{"compound": "monoclinic NbW₂AgAl₅", "space_group": "#5", "system": "+1% equibiaxial strain in (100)", "method": "r²SCAN-L", "computed bandgap energy [eV]": 0.0}
{"compound": "triclinic C₁₂H₁₀Cl₂CdN₂O₄", "space_group": "#2", "method": "SevenNet-0+D3(BJ) (machine-learned potential)", "formation energy from the elements [eV/atom]": -0.5}
{"compound": "trigonal SnPdTe₃Se", "space_group": "#156", "method": "DFT-HSE06", "remark": "doubtful: it includes the strain energy of another functional's geometry", "formation energy from the elements [eV/atom]": -0.2}
{"compound": "orthorhombic BaSnBi₂", "space_group": "#63", "system": "+3% equibiaxial strain in (100)", "method": "DFT-r2SCAN", "lattice parameter a [Å]": 4.687, "unit cell dimension b [Å]": 12.93, "c lattice constant [Å]": 9.472, "ρ_calc [g/cm³]": 7.801, "average distance from each atom to its closest neighbor [Å]": 3.325, "shortest center-to-vertex distance in the Ba coordination polyhedron [Å]": 3.628}
{"compound": "tetragonal Hf₅CrCo₄", "space_group": "#123", "method": "PET-OMat-S (machine-learned potential)", "frequency of the lowest Γ-point optical mode (negative values denote imaginary frequencies) [cm^-1]": 43.18}
{"compound": "monoclinic IrPtCo₆Si₄", "space_group": "#6", "system": "-0.5% equibiaxial strain in (001)", "method": "PET-OMat-S (machine-learned potential)", "atomic volume [Å3/atom]": 12}
{"compound": "hexagonal V₄NiGaC₂", "space_group": "#187", "method": "SevenNet-0 (machine-learned potential)", "frequency of the lowest Γ-point optical mode (negative values denote imaginary frequencies) [cm^-1]": 65.24}
{"compound": "MgAg2GeSe4", "space_group": "C2", "method": "DFT-r2SCAN", "atomic volume [Å3/atom]": 26}
{"compound": "hexagonal Co₄RuNi", "space_group": "#187", "method": "vdW-DF", "total magnetic moment per atom [μ_B/atom]": 1.1}
{"compound": "tetragonal ScPt₂Cd", "space_group": "#123", "method": "TM", "atomic volume [Å3/atom]": 17}
{"compound": "Al6N2P3As", "space_group": "P3m1", "system": "+2% biaxial strain in the (0001) plane", "method": "DFT-r2SCAN", "lattice parameter a [Å]": 3.709, "c lattice constant [Å]": 17.78, "ρ_calc [g/cm³]": 2.804, "average distance from each atom to its closest neighbor [Å]": 2.149, "shortest center-to-vertex distance in the Al coordination polyhedron [Å]": 1.877, "longest Al bond length in the first coordination shell [Å]": 2.446}
{"compound": "tetragonal LaNiGa₅", "space_group": "#123", "method": "SevenNet-0 (machine-learned potential)", "modulus of rigidity (Hill average) [GPa]": 25.68, "Hill Young's modulus EH [GPa]": 69.25, "C11 [GPa]": 111.6, "C12 [GPa]": 55.79, "C13 [GPa]": 57.00, "C33 [GPa]": 123.5}